DFT results

Calculations on Ga$_2$Ti$_2$Zr (P4/mbm, tetragonal) with DFT (r2SCAN) yield a nearest neighbours (Ga–Ga) of 2.53 Å, a nearest neighbours (Ti–Ga) of 2.65 Å and a nearest neighbours (Zr–Ga) of 2.91 Å. With DFT (r2SCAN), we obtain for Ga$_4$Ir$_2$LaRu (R-3m, rhombohedral) a nearest neighbours (Ru–Ga) of 2.51 Å, a nearest neighbours (Ir–Ga) of 2.54 Å and a nearest neighbours (La–Ga) of 3.12 Å.